With ωB97M-V/C-PCM//B3LYP-D4, we obtain for the aqueous cleavage of the Si-N bond of SiF3-NHSiH3 (a cluster model of silicon nitride) by NH3 (3 further explicit waters, etchant at 1 mol/L, associative path) (remark: this method missed its lab check; no saddle was found, so a constrained structure stands in for it; in ωB97M-V/SMD it lies below a neighboring minimum, so is no barrier from that side) a Gibbs energy of the first transition state relative to the separated reactants (Si-O forms and H transfer, 25 °C) of 28.8 kJ/mol.
Calculations on a C atom (in C2H5S; bonded to 3 H and C) of the adsorbed product of the step OH* + EtSH → SEt* + H2O on hydroxylated bixbyite In2O3(111), with 3.4 bridging OH per nm² (coverage 0.56 per nm²) with HSE06 ΔSCF on r2SCAN+rVV10 geometries (remark: not checked against measurements; the product may have lower forms) yield a core-level C 1s binding-energy shift (relative to C bonded to 3 H and C in gaseous EtSH) of -1.72 eV.
With harmonic transition-state theory on optB88-vdW//rev-vdW-DF2, we obtain for the reaction Al(Cp)* → Al* + (Cp)* on Al-terminated θ-CuAl2(001) precovered with 10.9 Al per nm² (surface cell area 1.46 nm²) (remark: the same calculation in rev-vdW-DF2 missed its lab check on clean surfaces' barriers; an adsorbed state may be short-lived) a log10 of the backward rate constant in s⁻¹ (300 °C, per site at unit coverages) of 5.8.
With rev-vdW-DF2//r2SCAN+rVV10, we obtain for the reaction MoCl5 → MoCl4* + Cl* at a full inhibitor layer of ethanol (bound by EtOH + OH* → C2H5O* + H2O; 4.7 per nm²) on amorphous Ta2O5 with 4.7 OH/nm² (1.27 nm² supercell) (remark: not checked against measurements; an unconfirmed saddle; one patch of a glass that a learned potential made; the slab has a lower form) a transition-state energy (relative to the separated reactants) of 0.00 eV and an activation barrier (from the adsorbed state) of 0.47 eV.
With transition-state theory on optB88-vdW//r2SCAN+rVV10, we obtain for the reaction [C6H5N]H* + AlEt3 → [C6H5N]AlEt2* + C2H6 (AlEt3 = triethylaluminium) at a full inhibitor layer of aniline (bound by aniline → C6H6N* + ½ H2; 1.9 per nm²) on bare Ru(0001) (1.57 nm² cell, gas at 10 Pa) (remark: not checked against measurements; a higher saddle may lie on the way; with estimated vibrations) a log10 of the net rate per site in s⁻¹, ignoring competing reactions (150 °C) of 0.0, a log10 of the net rate per site in s⁻¹, ignoring competing reactions (250 °C) of 2.5 and a log10 of the net rate per site in s⁻¹, ignoring competing reactions (350 °C) of 3.4.
Calculations on fluorinated monoclinic ZrO2(001) at 7.5 bridging F per square nanometre, following adsorption of 3.7 HF per square nanometre (1.07 nm² surface cell) with r2SCAN+rVV10 yield a mean Bader charge before the modification (surface Zr bonded to 1 F of the added atoms) of 2.69 e, a mean Bader charge after the modification (surface Zr bonded to 1 F of the added atoms) of 2.77 e, a mean length of the intact back bonds to F, O before the modification (surface Zr bonded to 1 F of the added atoms) of 2.087 Å and a mean length of the intact back bonds to F, O after the modification (surface Zr bonded to 1 F of the added atoms) of 2.168 Å.
Calculations on substitutional defect W_Mo in an unsupported 2H-MoSe2 sheet one monolayer thick with rev-vdW-DF2 (remark: not checked against measurements) yield a formation energy when neutral (from bcc W and bcc Mo) of 0.35 eV.
With r2SCAN+rVV10 with spin–orbit coupling, we obtain for adsorbed Na atom (Na_ad) on free-standing monolayer 1T-PtSe2 (remark: depends on the cell's size; such values missed their lab check) a transition level above valence band (+1/0) of 0.93 eV, a transition level below conduction band (+1/0) of 0.46 eV, a transition level relative to the vacuum level (+1/0) of -4.82 eV, a transition level above valence band (0/-1) of 1.67 eV, a transition level below conduction band (0/-1) of -0.27 eV and a transition level relative to the vacuum level (0/-1) of -4.09 eV.